Calculated properties

HSE06 gives an O vacancy with 2 N in place of 2 O beside it near the interface of amorphous Al2O3 on amorphous In3GaZn2O8 (0.4 Å into the amorphous Al2O3 from interface 1) (remark: one site in one model; a lower structure may be missing; not checked against measurements) a passivation reaction energy (negative if exothermic) exchanging atoms with N2 molecules and O2 molecules (Fermi level at mid-gap of amorphous In3GaZn2O8) of 9.65 eV.

r²SCAN+rVV10 gives ZrCl4 adsorbed on bare hexagonal La2O3(0001) (coverage 0.83 per nm², intact) a net Bader charge on the adsorbate of -0.34 e and a vacuum level shift on adsorption of 0.97 eV.

r²SCAN+rVV10 gives wurtzite GaN with 4.17% Zn and 4.17% Si on the cation sublattice (zero pressure, single Ga44Zn2Si2N48 SQS realization, uniform (no nucleation or domain walls) switching through the layered hexagonal structure) (remark: this method missed its lab check; real films switch at far lower fields) an intrinsic coercive field from the path's steepest slope (forward) of 41.6 MV/cm and an intrinsic coercive field from the path's steepest slope (backward) of 42.1 MV/cm.

r²SCAN ΔSCF on r²SCAN+rVV10 geometries gives a Ru atom (in C9H9O3Ru; bonded to 7 C) of the adsorbed product of the step Ru(dmbd)(CO)3 → C9H9O3Ru* + H* (Ru(dmbd)(CO)3 dissociates at a C-H bond of one of the diene's methyls; dmbd = 2,3-dimethylbutadiene) on uncovered (0001) face of ruthenium (0.99 nm⁻² coverage) (remark: its lab check passed, but had no case like this; the product may have lower forms; less sure for a transition metal in a compound) an initial-state part of the Ru 3d5/2 shift (relative to the substrate's own line) of 0.60 eV.